{"compound": "NbW₂", "space_group": "Fd-3m", "system": "hafnium dopant on a niobium site, 1 out of 8", "method": "DFT (r2SCAN)", "electronic density of states near the Fermi level (within about 0.4 eV) [states/eV per atom]": 0.797}
{"compound": "Ir2CoGa4", "space_group": "R-3m", "system": "Rh substituting for Ir, 1 in 8", "method": "hybrid DFT (HSE06)", "remark": "doubtful: it includes the strain energy of another functional's geometry", "energy of substitution [eV]": -0.44}
{"compound": "SrPS₄", "space_group": "P-1", "method": "DFT (PBEsol)", "bulk modulus B0 [GPa]": 23}
{"compound": "FePtCu₂", "space_group": "I-4m2", "system": "neutral iron-on-copper antisite (site 1 of 2), 32-atom supercell, elemental reference states", "method": "DFT (r2SCAN)", "E_form [eV]": 0.18}
{"compound": "Mg3Bi2", "system": "(0001) film, about 14 Å thick", "method": "DFT (r2SCAN)", "EA [eV]": 4.61}
{"compound": "B-type Sc₂O₃", "space_group": "C2/m", "system": "platinum dopant on a scandium site (site 3 of 3), 1 out of 12", "method": "DFT (r2SCAN)", "calculated width of the largest electronic gap close to EF [eV]": 1.168, "calculated energy gap between occupied and unoccupied states [eV]": 1.168, "expt.": "undoped Sc2O3 (Ia-3): band gap 6.0 eV (approximate)"}
{"compound": "SnSb₂Te₄", "space_group": "R-3m", "system": "vanadium dopant on an antimony site, 1 out of 8", "method": "hybrid DFT (HSE06)", "calculated width of the largest electronic gap close to EF [eV]": 0.433, "calculated energy gap between occupied and unoccupied states [eV]": 0.000, "maximum local spin moment [μ_B]": 2.715}
{"compound": "Y₄CuZn₂Ga", "space_group": "R-3m", "system": "(11-20) surface, 9.9 Å thick layer", "method": "DFT-LDA", "electronic density of states near the Fermi level (within about 0.2 eV) [states/eV per atom]": 1.097}
{"compound": "BaO3", "space_group": "Aea2", "method": "hybrid DFT (HSE06)", "cell parameter a [Å]": 6.018, "b-axis lattice constant [Å]": 7.059, "unit cell dimension c [Å]": 6.400}
{"compound": "InGa₄Al₃N₈", "space_group": "P3m1", "method": "DFT (PBEsol)", "calculated width of the largest electronic gap close to EF [eV]": 1.081, "calculated energy gap between occupied and unoccupied states [eV]": 1.081}
{"compound": "Sc₂S₃", "space_group": "Fddd", "system": "(010) surface, 7.7 Å thick layer", "method": "hybrid DFT (HSE06)", "average nearest-neighbor distance [Å]": 2.496, "film thickness t from the outermost nuclear positions [Å]": 5.971, "shortest nearest-neighbor distance [Å]": 2.462}
{"compound": "Mo2GaC MAX phase", "space_group": "P63/mmc", "system": "F substituting for C, 1 in 8", "method": "DFT (PBEsol)", "electronic density of states near the Fermi level (within about 0.4 eV) [states/eV per atom]": 0.602}
{"compound": "Cd₂P₂O₇", "space_group": "P-1", "system": "neutral vacancy on the phosphorus sublattice (site 2 of 2), 44-atom supercell, elemental reference states", "method": "DFT (r2SCAN)", "E_form [eV]": 11.55}
{"compound": "Pt4CuSe8", "space_group": "R-3m", "system": "P substituting for Se (3-fold site), 1 in 16", "method": "BLYP", "electronic density of states near the Fermi level (within about 0.4 eV) [states/eV per atom]": 0.274}
{"compound": "MgVO₃", "space_group": "Cmcm", "system": "palladium dopant on a magnesium site, 1 out of 6", "method": "SOGGA", "calculated width of the largest electronic gap close to EF [eV]": 0.406, "calculated energy gap between occupied and unoccupied states [eV]": 0.000}
{"compound": "Mo₆CoPt", "space_group": "P4/mmm", "system": "neutral cobalt-on-molybdenum antisite (next to 2 Co, 8 Mo and 2 Pt), 32-atom supercell, elemental reference states", "method": "DFT (PBEsol)", "E_form [eV]": -0.21}